Calculated properties

According to r2SCAN, tetragonal SnGa4Sb2S (I-42m, no. 121) has a formation energy of -0.2 eV per atom.